Task: estimate the HISS result for the point defect Mn(La) in hexagonal lanthanum oxide [P-3m1, trigonal] (total magnetic moment 1 μB for q = +3 and 2 μB for q = +2) (remark: the spin is unsure; may be a broken-symmetry spin state; the host itself traps this carrier about as well; this method missed its lab check).
Answer: (+3/+2) level relative to the valence band maximum 1.04 eV and (+3/+2) level's depth below the conduction band minimum 4.85 eV

Task: estimate the r²SCAN-D4/SMD//B3LYP-D4 result for the aqueous-phase F⁻ attack that cleaves the Si–N bond of the SiN_x model cluster Si(NH2)(OH)2-N(SiH3)2 (explicit solvation by 3 further H2O, 1 mol dm⁻³ etchant, by an associative mechanism) (remark: this method missed its lab check; ωB97M-V's Si-N barriers are far below those from measured etch rates).
Answer: Gibbs free energy barrier at 25 °C (largest rise from the reactants or any preceding minimum) 66.8 kJ/mol and log10(k_Eyring/s⁻¹) per bond at 25 °C with 1 mol/L etchant 1.1